Formula	Space group	Theory	Result
Zn5MoSc2	I4mm, No. 107	HSE06	D(E) averaged from about 0.2 eV below to about 0.2 eV above EF 0.528 states/eV per atom
GaAlSc6N2	Fm-3m, No. 225	r2SCAN	calculated density 3.880 g/cc; mean NN distance 2.375 angstrom; unit-cell edge length a 8.773 angstrom; mean separation ⟨d⟩ between gallium and its 12 closest neighbors 3.102 angstrom; mean separation ⟨d⟩ between aluminum and its 12 closest neighbors 3.102 angstrom